First-principles data

Calculations on Ti4CO2 in P-3m1 with r2SCAN+rVV10 yield a computed energy gap of 0.00 eV.

Calculations on Hf2V3Ga in P6_3/mmc with r²SCAN (remark: the magnetic order is undecided) yield a magnetisation μ0M of 0.10 T, a Fermi-level spin polarization magnitude of 27 % and an energy of the lowest non-ferromagnetic order relative to the ferromagnetic state of -23 meV per magnetic atom.

Calculations on Mg6Ni3Fe2O12 in C2/m with r2SCAN+U yield a volume per atom of 9.6 Å3/atom.

With r²SCAN, we obtain for ZnHfO3 in Pc an E_form of -2.91 eV per atom.

With r²SCAN, we obtain for SrCoN in Cmcm a volume per atom of 18.7 Å3/atom.

Calculations on CaMgZr2N4 in R-3m with r²SCAN yield a volume per atom of 12.4 Å3/atom.

Calculations on Co2O(PO4) in C2/c with r²SCAN yield a maximum altermagnetic splitting ΔE_max of 0.35 eV, an average altermagnetic spin splitting of 0.068 eV and an E(lowest non-altermagnetic order) − E(lowest altermagnetic order) of 58.2 meV per magnetic atom.

With r2SCAN+rVV10, we obtain for Bi2Ni2S5 in P2_1/m a net magnetic moment μ of 0.00 μB per atom.